First-principles data

compound; space group; method; vibrational Helmholtz free energy at 50 K [meV/atom]; vibrational Helmholtz free energy at 100 K [meV/atom]; vibrational Helmholtz free energy at 200 K [meV/atom]; vibrational Helmholtz free energy at 298 K [meV/atom]; vibrational Helmholtz free energy at 600 K [meV/atom]; vibrational Helmholtz free energy at 1000 K [meV/atom]
CuAl3Se5; P1, triclinic; r²SCAN; 36; 33; 14; -14; -143; -373
MgIn2SnO6; R3; r²SCAN; 66; 64; 56; 41; -43; -210
BaAgSb; P63/mmc, hexagonal; r2SCAN+rVV10; 15; 7; -24; -68; -246; -543
Sr3Ca3As4P2; P-62m, hexagonal; r2SCAN+rVV10; 29; 25; 5; -26; -163; -405